Calculated properties

1. reaction Ru(dmbd)(CO)3* → Ru(CH3C(CH)C(CH2)CH3)(CO)3* + H* on Ru(10-15), dmbd: 2,3-dimethylbutadiene: rev-vdW-DF2 (remark: it probably has a faster way to split) r(C···H) of the scissile bond in the transition structure 1.59 angstrom, imaginary frequency of the transition state (magnitude, rigid slab) 846 1/cm, q_Bader(ads) at the TS -1.53 e, ZPVE correction to the forward barrier height -0.20 eV
2. CH3NHC(ads) → CH3NC(ads) + H(ads) on the Ni(111) surface: optB88-vdW//rev-vdW-DF2 (remark: the same calculation in rev-vdW-DF2 missed its lab check) activation barrier relative to the adsorbed reactant 1.35 eV
3. baddeleyite-type HfO2, Zr incorporated on the Hf sublattice, charge 0, atom: O with 2 Hf at 2.04 to 2.13 Å and 1 Zr at 2.06 Å, 2.1 Å from the defect: r2SCAN ΔSCF (remark: such values missed their lab check) O 1s binding energy shift with respect to the corresponding site in the pristine bulk -0.01 eV, O 1s BE shift referenced to the mean over O sites in the pristine host -0.25 eV, O 1s initial-state CLS vs. the equivalent site in defect-free bulk 0.04 eV, core-hole screening component of the oxygen 1s XPS chemical shift vs. the same crystallographic site in the defect-free crystal -0.05 eV
4. the reaction SiH3* → SiH2* + H* on W(110): RPBE//rev-vdW-DF2 (remark: not checked against measurements) reaction energy E_rxn, non-interacting separate adsorbates -0.39 eV